Calculated properties

Q: What does r2SCAN ΔSCF on HSE06 geometries give for an N atom (bonded to 1 Al at 1.89 Å and 3 Ga at 1.93 to 1.98 Å; 3.2 Å from the defect's centre; 1.0 Å into the Al0.25Ga0.75N from the interface at the Ga face (0001) of GaN) at an N vacancy (charge -1; 1.0 Å into the Al0.25Ga0.75N from the interface at the Ga face (0001) of GaN) in a stack of pseudomorphic Al0.25Ga0.75N on GaN(0001) (remark: atoms' shifts narrowly missed their lab check; one small model of the interface; the alloy is an ordered stand-in)?
A: The N 1s core-level shift relative to the same atom in the defect-free structure is -0.64 eV.

Task: estimate the r2SCAN on r2SCAN+rVV10 geometries result for an O atom (in C12H9Co2O6; bonded to C; O-C 1.18 Å) of reacted dicobalt hexacarbonyl tert-butylacetylene (split into C12H9Co2O6 (on O and Ru) and H (on Ru)) on Ru(0001), with a quarter layer of O in hcp hollows (2×2) (coverage 0.57 per nm²) (remark: other products may be lower).
Answer: ground-state QTAIM charge of O -1.14 e, q<sub>Bader</sub>(O) with the core hole (hole charge included) -0.75 e and gain in QTAIM electron population of the adsorbate due to the core hole (exaggerates the charge transfer) 0.84

Task: estimate the DFT-r2SCAN result for F-43m GaAs with [Ca_Ga] = 1.4×10²¹ cm⁻³ (6.25% of Ga sites) (periodically doped with neutral impurities, r2SCAN cell parameters from before doping, excluding SOC) (remark: not checked against measurements).
Answer: M<sub>rms</sub>·V<sub>cell</sub> for dopant scattering of holes (q = 0.78 Å⁻¹, states 0.29 eV from E<sub>v</sub>) 78 eV Å³

Q: What does PBEsol ΔSCF on r2SCAN+rVV10 geometries give for an I atom (bonded to Hf, and to Zr of the surface; accepting an H bond from O; one of 2 alike) of intact adsorbed HfI4 on hydroxylated (-111) surface of monoclinic ZrO<sub>2</sub> with 4.5 bridging OH groups per nm² (adsorbed at a surface density of 0.75 × 10¹⁴ per cm²) (remark: its lab check passed, but had no case like this; a bond of the surface opens)?
A: The I 3d5/2 core-level binding energy (CLBE, from the surface's pre-adsorption vacuum level, aligned to one measured peak) is 624.06 eV.

Task: estimate the PBEsol with a finer k-mesh on r2SCAN+rVV10 geometries result for the CoSi<sub>2</sub>(001)/Pca2_1-Hf<sub>0.5</sub>Zr<sub>0.5</sub>O<sub>2</sub>(001)/CoSi<sub>2</sub>(001) junction in short circuit with Si termination of both electrodes (8 cation planes thick, ordered alloy, fluorite-type CoSi2 strained to fit the film, abrupt single-domain model, polarization counted from cubic fluorite, with 1/2 N added for each outermost cation at its top interface) (remark: not checked against measurements; the electrode is strained by up to 5.1%).
Answer: net energy change on reversing the polarization from down to up 0.58 J/m2

Q: What does PBE0-D3(BJ)/SMD//B3LYP-D4 with no outer waters give for the aqueous conversion of [Sn(NO3)2(H2O)2] (roughly pentagonal pyramidal, singlet, ligand bound by 4 O) to [Sn(NO3)2(H2O)] (seesaw, singlet, ligand bound by 3 O) (balanced by liquid water; ligand, in any protonation state: nitrate) (remark: not checked against measurements)?
A: The ΔG⦵ at 25 °C is -5.0 kJ/mol.

Q: What does DFT-HSE06 give for a C–In defect pair (CO–InHf) in monoclinic HfO<sub>2</sub> (charge 0, spin 1/2, on the O site with 3 Hf at a mean 2.08 Å, about C1 symmetry, nucleus: O with 3 Hf at 2.05 to 2.10 Å, 2.82 Å from the atom with the most spin)?
A: The isotropic ¹⁷O HFCC is -8.72 MHz, the anisotropic ¹⁷O hyperfine coupling constant b (A∥ = a + 2b) is -3.52 MHz, the oxygen-17 quadrupole coupling constant (QCC) is -0.87 MHz, the η<sub>Q</sub> is 0.88, the atomic spin population (Voronoi partitioning) is 0.022 electrons and the integrated s spin density inside the atomic PAW sphere is 0.001 electrons.

Task: estimate the optB86b-vdW on r2SCAN geometries result for vacancy-assisted Cr migration in hexagonal Ti<sub>2</sub>AlC [P6<sub>3</sub>/mmc] (substitutional on the Al site, paired with V_Al) (remark: the same calculation in r2SCAN missed its lab check).
Answer: activation energy of diffusion at a fixed vacancy concentration 0.73 eV

Task: estimate the PBE0-D3(BJ)/SMD//B3LYP-D4 result for Si cluster model (ten-atom cage, H-capped as for a (100) face), edge SiH-H, Si-H bond cleavage by NH<sub>2</sub>O⁻ in water (3 extra explicit H2O, [etchant] = 1 M, associative pathway) (remark: this method missed its lab check; in ωB97M-V/SMD it lies below a neighboring minimum, so is no barrier from that side).
Answer: Gibbs free energy change at 25 °C from the separated reactants to transition state 1 (Si-O bond-forming step) 33.8 kJ/mol

Q: What does DFT-PBEsol give for the band of the rock of CH3 bonded to N (the 2nd highest in wavenumber of 4 such; one mode per cell) at the reacting site before the step NMe2* → MeN=CH2* + H* (earlier: NMe2 is adsorbed alone) on bare Mo(110) (1.1 nm² cell) (remark: not checked against measurements)?
A: The out-of-plane IR intensity per cell is 0.0 km/mol.

Task: estimate the PBEsol ΔSCF on r2SCAN+rVV10 geometries result for a surface O atom (bonded to H and 2 Zn; accepting an H bond from O; 0.1 Å above the adsorbate-free surface's top heavy atom; one of 2 alike) beside intact adsorbed Hf(NMe2)4 on ZnO(0001) (wurtzite, hydroxylated, 5.6 bridging OH/nm²) (adsorbed at a surface density of 0.92 × 10¹⁴ per cm²) (remark: its lab check passed, but had no case like this; the slab has an unscreened polarization field; the slab's own field lowers the top's lines by roughly 0.2 eV against the substrate's; a bond of the surface opens).
Answer: O 1s core-level binding energy (CLBE, from the surface's pre-adsorption vacuum level, aligned to one measured peak) 534.24 eV and O 1s relative binding energy (substrate line set to zero) 0.71 eV

Q: What does HSE06 on r2SCAN+rVV10 geometries give for t-phase HfO<sub>2</sub> (space group P42/nmc) with 6.25 cation% Y and 6.25 cation% P (zero stress, one Hf<sub>28</sub>Y<sub>2</sub>P<sub>2</sub>O<sub>64</sub> special quasirandom structure (SQS)) (remark: not checked against measurements; the tetragonal cell is distorted, and is tetragonal only on average)?
A: The computed electronic band gap (counting any defect levels) is 6.20 eV.